Computed values

With r2SCAN+rVV10, we obtain for Fd-3m PrMg2(110) on I41md NbAs(101) a work of separation (WoS) of 2.70 J/m², a shortest distance across the interface of 2.54 Å and a junction contact potential of -2.14 eV.
Calculations on a SnS/InSe van der Waals heterostructure with HSE06 with r2SCAN's spin-orbit shift yield a calculated band gap of InSe of 2.39 eV and a calculated band gap of SnS of 2.13 eV.
With r2SCAN+rVV10 with HSE06 band edges, we obtain for the Ba2HfS4(110) (I4/mmm)/WSe2(0001) (P6_3/mmc) heterojunction a valence band offset of Ba2HfS4 with respect to WSe2 of -1.08 eV and a conduction band offset of Ba2HfS4 with respect to WSe2 of -0.874 eV.
With r2SCAN+rVV10, we obtain for 4H SiC(11-20) on P4/nmm BiOF(001) a work of separation (WoS) of 1.80 J/m², a shortest distance across the interface of 1.73 Å and an interface dipole of 1.78 eV.
Calculations on TiB(001) (Pnma) on a BAs(100) (F-43m) substrate with r2SCAN+rVV10 yield a shortest distance across the interface of 1.82 Å.
With r²SCAN, we obtain for SrMnO3 in Pm-3m, No. 221 a first-step mass gain due to Mg uptake of 6.4 %.
With r2SCAN+rVV10 with HSE06 band edges, we obtain for the InGaO3(10-12) (P6_3/mmc)/SrTe(100) (Fm-3m) heterojunction a valence band offset of InGaO3 with respect to SrTe of -3.24 eV and a conduction band offset of InGaO3 with respect to SrTe of -2.14 eV.
Calculations on BaAgSb(0001) (P6_3/mmc) on a GaSb(111)B (F-43m) substrate, lattice match 3 with r2SCAN+rVV10 yield a work of separation (WoS) of 0.923 J/m², a shortest distance across the interface of 2.70 Å and an interface dipole of -2.93 eV.